Calculated properties

Crystal	Case	Theory	Remark	Result
the reaction Co(CH2CHCH2)(CO)3* + O* → Co(CO)3* + CH2CHCH2O* on Co(0001)	-	optB88-vdW//rev-vdW-DF2	the same calculation in rev-vdW-DF2 missed its lab check; a ligand is bound by another atom than usual; only an estimate, as no saddle converged	ETS − EIS, with the reactants adsorbed separately as the initial state 1.54 eV
reaction (CH3)3CNH2* + O* → CH3C(CH2)(CH3)NH2* + OH* on Ru(0001) precovered with 9.8 O per nm²	A = 1.02 nm²	RPBE//rev-vdW-DF2	-	ETS − EIS, with the reactants adsorbed separately as the initial state 2.13 eV; coverage-induced shift of the transition-state energy from its clean-surface value, both relative to the gas phase 1.26 eV
reaction Ir(cod)(Cp)* + H* → Ir(cod)* + CpH* on Ir(211)	cod: 1,5-cyclooctadiene	r²SCAN+rVV10//rev-vdW-DF2	the same calculation in rev-vdW-DF2 missed its lab check; an adsorbate's ring lies on the surface, and has nearly left its metal; the saddle is only one stage's, and another may be higher; the barrier may be far too high, as the path may not begin at the reactant's lowest pose; DFT didn't follow the whole path	ETS − EIS, with the reactants adsorbed separately as the initial state 3.12 eV
MoCl4* + Si* → MoCl3* + SiCl* on Si-terminated Mo5Si3(110)	-	RPBE//rev-vdW-DF2	a bond is so stretched that an adsorbate may be little more than its pieces; the barrier may be far too high, as the path may not begin at the reactant's lowest pose; the path may not begin at the reactant's pose	ETS − EIS, with the reactants adsorbed separately as the initial state 0.74 eV
Si3H8_ads + Cl_ads → SiH3SiH2SiH2_ads + HCl_ads on mixed Ni/Si-terminated NiSi(111) pre-covered with 6.9 Cl per nm²	A = 1.16 nm²	rev-vdW-DF2	this method missed its lab check on clean surfaces' barriers; an adsorbed state may be short-lived; the layer rearranges into a higher form than its reference, and a lower one may exist; the surface itself rearranges	ETS − EIS, with the reactants adsorbed separately as the initial state 1.17 eV
the reaction NH3* + Br* → NH2* + HBr* on Si/Ti-terminated C54-TiSi2(131) (axes a < b < c)	-	rev-vdW-DF2	this method missed its lab check	ETS − EIS, with the reactants adsorbed separately as the initial state 2.17 eV
reaction Mo((CH3)3CN)2Cl2* + O* → Mo(CH3C(CH2)(CH3)N)((CH3)3CN)Cl2* + OH* on Mo(110) precovered with 9.1 O per nm²	A = 1.75 nm²	rev-vdW-DF2	this method missed its lab check on clean surfaces' barriers; an adsorbed state may be short-lived; it may split as it lands	ETS − EIS, with the reactants adsorbed separately as the initial state 1.68 eV
reaction CuCl* + Al* → AlCl* + Cu* on Al/Cu-terminated η2-CuAl(001) (axes b < c < a)	-	optB88-vdW//rev-vdW-DF2	the same calculation in rev-vdW-DF2 missed its lab check; the saddle is only one stage's, and another may be higher; DFT didn't follow the whole path	ETS − EIS, with the reactants adsorbed separately as the initial state 0.71 eV
reaction Ni(Me-amd)2* + O* → Ni(CH3NC(CH3)NCH2)(Me-amd)* + OH* on Ni(111)	Me-amd: N,N'-dimethylacetamidinate	rev-vdW-DF2	this method missed its lab check; the barrier may be too low, as DFT didn't follow the whole path	ETS − EIS, with the reactants adsorbed separately as the initial state 1.10 eV
reaction Rh(Me-amd)(CO)2* + O* → Rh(CH3NC(CH3)NCH2)(CO)2* + OH* on Rh(111) precovered with 10.2 O per nm²	1.57 nm² cell, Me-amd: N,N'-dimethylacetamidinate	r²SCAN+rVV10//rev-vdW-DF2	the same calculation in rev-vdW-DF2 missed its lab check on clean surfaces' barriers; the barrier may be too high, as the path starts above the reactants' lowest state; the slab's lower magnetic state isn't used	ETS − EIS, with the reactants adsorbed separately as the initial state 1.95 eV
the reaction TaI5* + H* → TaI4* + HI* on Si-terminated TaSi2(10-12) precovered with 13.8 H per nm²	1.53 nm² cell	RPBE//rev-vdW-DF2	the surface itself rearranges; the layer rearranges into a higher form than its reference, and a lower one may exist; only an estimate, as no saddle converged	ETS − EIS, with the reactants adsorbed separately as the initial state 2.04 eV
the reaction AlH3Cl* + Cu* → AlH2Cl* + CuH* on Al/Cu-terminated θ-CuAl2(101)	-	r²SCAN+rVV10//rev-vdW-DF2	the same calculation in rev-vdW-DF2 missed its lab check; the saddle is only one stage's, and another may be higher; DFT didn't follow the whole path	ETS − EIS, with the reactants adsorbed separately as the initial state 0.37 eV
reaction Si3H8* + F* → SiH3SiH2SiH2* + HF* on Si-terminated IrSi(011) (axes b < a < c) precovered with 5.1 F per nm²	A = 1.57 nm²	RPBE//rev-vdW-DF2	an adsorbed state may be short-lived; it may split as it lands; the surface itself rearranges; the layer rearranges into a higher form than its reference, and a lower one may exist; the barrier may be too high, as the path starts above the reactants' lowest state; only an estimate, as no saddle converged; further bonds break past the saddle	ETS − EIS, with the reactants adsorbed separately as the initial state 1.42 eV
SiH4* + Cl* → SiH3* + HCl* on CoSi2(111) (Si termination, precovered with 9.9 Cl per nm²)	A = 1.12 nm²	optB88-vdW//rev-vdW-DF2	the same calculation in rev-vdW-DF2 missed its lab check on clean surfaces' barriers; the surface itself rearranges; the layer rearranges into a lower form than its reference; the layer has a lower arrangement that the search missed; the barrier may be too high, as the path starts above the reactants' lowest state; the layer rearranges into a higher form than its reference, and a lower one may exist; may include a further rebuilding of the surface	ETS − EIS, with the reactants adsorbed separately as the initial state 2.66 eV
reaction TaCpN* + H* → TaN* + CpH* on N-terminated ε-TaN(10-11)	-	optB88-vdW//rev-vdW-DF2	the same calculation in rev-vdW-DF2 missed its lab check; the saddle is only one stage's, and another may be higher; DFT didn't follow the whole path	ETS − EIS, with the reactants adsorbed separately as the initial state 2.97 eV
reaction Al(CH3CH(CH2)CH3)2* + Ti(N(CH3)2)2Cl2* → Al(CH3CH(CH2)CH3)2Cl* + Ti(N(CH3)2)2Cl* on Al-terminated Al3Ti(110)	-	optB88-vdW//rev-vdW-DF2	the same calculation in rev-vdW-DF2 missed its lab check; close to its periodic image, so may depend on the cell's size; only an estimate, as no saddle converged	ETS − EIS, with the reactants adsorbed separately as the initial state 0.69 eV
adsorbed RuCl4 reacting with adsorbed Al to give adsorbed RuCl3 plus adsorbed AlCl on the Al-terminated (100) surface of RuAl precovered with 14.9 Al per nm²	A = 1.07 nm²	optB88-vdW//rev-vdW-DF2	the same calculation in rev-vdW-DF2 missed its lab check on clean surfaces' barriers; an adsorbed state may be short-lived; the layer is metastable; the barrier may be too low, as DFT didn't follow the whole path; only an estimate, as no saddle converged; further bonds break past the saddle	ETS − EIS, with the reactants adsorbed separately as the initial state 0.69 eV
the reaction Pt(MeCp)* + O* → Pt(cyclo[C(CH2)CHCHCHCH])* + OH* on Pt(111)	-	rev-vdW-DF2	this method missed its lab check; the barrier may be too low, as DFT didn't follow the whole path	ETS − EIS, with the reactants adsorbed separately as the initial state 1.02 eV
reaction Al(CH3)2Cl* + ZrI4* → Al(CH3)2ClI* + ZrI3* on Al-terminated D023-ZrAl3(110)	-	optB88-vdW//rev-vdW-DF2	the same calculation in rev-vdW-DF2 missed its lab check; only an estimate, as no saddle converged	ETS − EIS, with the reactants adsorbed separately as the initial state 0.90 eV
reaction NH3* + O* → NH2* + OH* on the Hf/N-terminated HfN(100) surface	-	optB88-vdW//rev-vdW-DF2	the same calculation in rev-vdW-DF2 missed its lab check; a lower minimum lies just before the saddle; the top lies below the separated reactants or products	ETS − EIS, with the reactants adsorbed separately as the initial state -0.41 eV
surface step HfCl4* + SiI3* → HfCl3* + SiClI3* at the Si-terminated (210) surface of HfSi (axes b < c < a)	-	optB88-vdW//rev-vdW-DF2	the same calculation in rev-vdW-DF2 missed its lab check; an adsorbate has partly split; close to its periodic image, so may depend on the cell's size; the barrier may be too low, as DFT didn't follow the whole path; a much lower path may exist	ETS − EIS, with the reactants adsorbed separately as the initial state 1.85 eV
Si3H8* + F* ⟶ SiH3SiH2SiH2* + HF* over the Si-terminated tetragonal-phase MoSi2(112) slab precovered with 14.5 F atoms per nm²	A = 1.24 nm²	rev-vdW-DF2	this method missed its lab check on clean surfaces' barriers; the surface itself rearranges; the layer rearranges into a lower form than its reference; the layer has a lower arrangement that the search missed; the barrier may be far too high, as the path may not begin at the reactant's lowest pose; the layer rearranges into a higher form than its reference, and a lower one may exist; may include a further rebuilding of the surface	ETS − EIS, with the reactants adsorbed separately as the initial state 3.28 eV
the reaction TiCpCl3* + H* → TiCpCl2* + HCl* on Si/Ti-terminated Ti5Si3(0001)	-	rev-vdW-DF2	this method missed its lab check; the program warned about an electronic state; the path's real top is probably higher; only an estimate, as no saddle converged	ETS − EIS, with the reactants adsorbed separately as the initial state 1.71 eV